Calculated properties

Crystal & Symmetry & Functional & Volume [Å³/atom] \\
\hline
Zr4PbO2 & P63/mmc & r2SCAN & 17.0 \\